Computed values

At the r²SCAN level, the scandium osmium boride ScOs3B4 (P63/m) shows a net magnetic moment μ of 0.00 μB/atom.